First-principles data

Crystal, Case, Functional, Principal ¹³C hyperfine value (smallest in size) [MHz], Principal ¹³C hyperfine value (middle in size) [MHz], Principal ¹³C hyperfine value (largest in size) [MHz], Core-polarization part of the isotropic ¹³C hyperfine coupling [MHz]
4H-SiC, "germanium-vacancy pair (Ge(Si)–V(C)), 4H polytype, charge -1, spin 1/2, on the hexagonal site of C and the hexagonal site of Si, about C1 symmetry, nucleus: C with 4 Si at 1.87 to 1.91 Å, 4.74 Å from the atom with the most spin", HSE06, 19.3, 19.4, 31.2, -3.97
diamond (C), "substitutional fluorine, charge +2, spin 1/2, about C3v symmetry, nucleus: C with 4 C at 1.47 to 1.57 Å, 1.47 Å from the atom with the most spin, mean of 3 alike", HSE06, -8.12, -11.4, -11.6, 1.51